Calculated properties

When F on O's site in a stack of monoclinic HfO2(010) between TiN(001) electrodes with 3.7 more O per nm² (7.4 Å from the electrode's outer plane at interface 1, in the monoclinic HfO2, at a site bonded to 3 Hf, 9.4×10¹³ per cm²) is calculated with r2SCAN (remark: one site in one model), the Bader electrons gained by the electrode from the defect is 0.59, the atoms-in-molecules (AIM) net charge on the fluorine atom is -0.81 e and the shortest bond length of the F atom, to Hf is 2.140 angstrom.